Calculated properties

Q: What does MACE-MPA-0 (machine-learned potential) give for Mn2Al2Ge [P-3m1]?
A: The stiffness matrix element C44 is 64.96 GPa, the VRH Poisson's ratio is 0.272, the aggregate compressional wave velocity V<sub>P</sub> is 5.792 km s⁻¹, the shear sound speed (polycrystalline) is 3.241 km s⁻¹ and the Debye temperature Θ<sub>D</sub> from the average sound velocity is 433.5 K.

Task: estimate the HISS result for intermetallic AgIn<sub>2</sub>Ga [Cm, no. 8] (on the lattice of AgIn2Sn).
Answer: calculated band gap 0.00 eV